At the SevenNet-l3i5 (machine-learned potential) level, the (010) surface of NbCo2B2 [Cmc21] (4.7 Å film) shows a surface energy γ of 2.82 J/m^2.
At the PET-OMAD-S (machine-learned potential) level, the (10-10) surface of BaSr [P-3m1] (14.7 Å film) shows a surface energy γ of 0.26 J/m^2.
At the DFT (PBEsol) level, Au1 Ga2 Sc3 (1 1 0) [P4/mmm] (7.2 Å film) shows a surface energy γ of 1.33 J/m^2.
According to DFT (r2SCAN), the (0001) surface of Au3Sb2 [P-3m1] (8.2 Å film) (remark: doubtful: it includes the strain energy of another functional's geometry) has a surface energy γ of 0.96 J/m^2.
According to r²SCAN+rVV10, Ni2 Pd1 Sc3 (1 1 0) [P4/mmm] (9.0 Å film) has a surface energy γ of 1.56 J/m^2.
At the HSE03 level, the (0001) surface of Fe3As [P63/mmc] (10.5 Å film) (remark: doubtful: it includes the strain energy of another functional's geometry) shows a surface energy γ of 1.16 J/m^2.
According to DFT (PBEsol), C4 Cr1 Mo3 (1 0 0) [Imm2] (5.7 Å film) has a surface energy γ of 3.66 J/m^2.
At the r²SCAN+SOC level, C2 Ga1 Sb1 Sc4 (11-20) [P-6m2] (8.3 Å film) (remark: doubtful: it includes the strain energy of another functional's geometry) shows a surface energy γ of 1.39 J/m^2.
At the BEEF-vdW level, Cd1 O3 Zn2 (0 1 0) [Cc] (15.1 Å film) (remark: doubtful: it includes the strain energy of another functional's geometry) shows a surface energy γ of 0.91 J/m^2.
At the DFT (r2SCAN) level, As2 Ba1 Na4 (11-20) [R-3m] (12.5 Å film) shows a surface energy γ of 0.50 J/m^2.
At the SG4 level, γ-TeO2 (1 0 0) (6.4 Å film) (remark: doubtful: it includes the strain energy of another functional's geometry) shows a surface energy γ of 0.41 J/m^2.
At the vdW-DF-cx level, N2 O3 Zr8 (1 1 0) [C2/m] (5.5 Å film) (remark: doubtful: it includes the strain energy of another functional's geometry) shows a surface energy γ of 2.30 J/m^2.
At the HSE12 level, Hg1 S1 Sn1 (11-20) [P3m1] (9.9 Å film) (remark: doubtful: it includes the strain energy of another functional's geometry) shows a surface energy γ of -0.02 J/m^2.
According to PET-OMat-S (machine-learned potential), the (11-20) surface of In3Ga2As2Sb3 [R3m] (6.6 Å film) has a surface energy γ of 0.42 J/m^2.
According to TM, F2 H1 Li1 (10-10) [R-3m] (5.2 Å film) (remark: doubtful: it includes the strain energy of another functional's geometry) has a surface energy γ of 0.62 J/m^2.
At the DFT (PBEsol) level, the (001) surface of Y2InN [Cmcm] (4.8 Å film) shows a surface energy γ of 1.08 J/m^2.
According to SevenNet-l3i5 (machine-learned potential), Ge1 La2 S5 (1 0 0) [Pbam] (7.7 Å film) has a surface energy γ of 0.41 J/m^2.
At the HISS+SOC level, Cd2 Hg1 O3 (11-20) [R-3m] (5.1 Å film) (remark: doubtful: it includes the strain energy of another functional's geometry) shows a surface energy γ of 0.68 J/m^2.
According to HISS, Al1 In1 N3 Sc1 (0 1 0) [C2/c] (14.0 Å film) (remark: doubtful: it includes the strain energy of another functional's geometry) has a surface energy γ of 2.55 J/m^2.
At the PET-OMat-S (machine-learned potential) level, alpha-TiAu (1 0 0) (5.0 Å film) shows a surface energy γ of 1.73 J/m^2.
At the AM05 level, O1 Rb2 (11-20) [R-3m] (4.2 Å film) (remark: doubtful: the cells may differ in a second way, such as a distortion that only some of them made, so their differences needn't come from the stated change) shows a surface energy γ of 0.16 J/m^2.
According to SevenNet-l3i5+D3(BJ) (machine-learned potential), the (11-20) surface of Eu2H3Br [P-3m1] (5.9 Å film) has a surface energy γ of 0.65 J/m^2.
As measured, Au (Fm-3m) has a mean surface energy of 1.39 J/m² (at the melting point). At the DFT (PBEsol) level, the (11-20) surface of hcp Au [P63/mmc] (4.3 Å film) (remark: doubtful) shows a surface energy γ of 1.23 J/m^2.
According to DFT (PBEsol), the (11-20) surface of Au3Ag [P-6m2] (8.6 Å film) has a surface energy γ of 1.17 J/m^2.
According to HSE12, Co4 Mn1 Ni4 (1 0 0) [I4/mmm] (3.7 Å film) (remark: doubtful: it includes the strain energy of another functional's geometry) has a surface energy γ of 1.94 J/m^2.
At the MS0 level, Ir2 Rh1 (0 0 1) [I4/mmm] (11.4 Å film) (remark: doubtful: it includes the strain energy of another functional's geometry) shows a surface energy γ of 3.54 J/m^2.
At the DFT (PBEsol) level, the (100) surface of CdHg2Zn2Se5 [I-4m2] (8.3 Å film) shows a surface energy γ of 0.28 J/m^2.
At the DFT-LDA level, Ca2 Cu3 (11-20) [P-3m1] (8.2 Å film) (remark: doubtful: it includes the strain energy of another functional's geometry) shows a surface energy γ of 0.97 J/m^2.
At the DFT-LDA level, the (110) surface of Sn2OFBr [Cmme] (7.7 Å film) (remark: doubtful: it includes the strain energy of another functional's geometry) shows a surface energy γ of 0.51 J/m^2.
According to DFT (r2SCAN), Ag1 Cl6 Cs2 Ir1 (1 1 0) [Fm-3m] (7.1 Å film) has a surface energy γ of 0.28 J/m^2.
At the DFT (r2SCAN) level, Co1 Y2 Zn1 (1 1 0) [Fm-3m] (7.2 Å film) shows a surface energy γ of 1.23 J/m^2.
According to DFT (r2SCAN), Mo2 Ta5 (1 0 0) [I4/mmm] (8.1 Å film) has a surface energy γ of 3.11 J/m^2.